- HfPt2Au (space group I4/mmm): PET-MAD-S 1.6 (machine-learned potential) (remark: without LO-TO splitting) top optical phonon 144 cm⁻¹
- Sc2GaN3 (scandium gallium nitride) (space group P3m1, No. 156): r²SCAN volume 13.4 Å³ per atom
- KTaP2 (potassium tantalum phosphide) (space group I-42d, No. 122): vdW-DF2 energy of formation -0.54 eV per atom
- ZnCN2 (space group I-42d, No. 122), -1.5% uniaxial strain along [110], other dimensions held: GGA-PBEsol static permittivity 6.9
- Cr-Mo-Pd-Zn compound CrMo2Pd6Zn3 (space group Cmmm, No. 65): GGA-PBEsol (remark: not the ground state) longitudinal speed of sound in a polycrystal 5.311 km/s, transverse speed of sound in a polycrystal 2.849 km/s, elastic Debye temperature 392.1 K
- monoclinic Nb6C5 (space group C2/m): r²SCAN+SOC density of states within about 0.4 eV of the Fermi level 0.346 states/eV per atom
- CaCu2SiS4 (space group I-42m, No. 121), +1.6% uniaxial strain along [100], other dimensions held: RS-DDH computed band gap 3.15 eV
- CdTe (cadmium telluride), +3% uniaxial strain along [110]: RS-DDH computed smallest direct gap 1.372 eV [observed: unstrained CdTe (zinc blende, F-43m): band gap = 1.5 eV]